Computed values

Cu2SeSO8 (Amm2) was studied in DFT-PBE (remark: doubtful: it includes the strain energy of another functional's geometry), where its mixing enthalpy with respect to Cmcm CuSeO4 and Cmcm CuSO4 equals 5.046 meV/atom.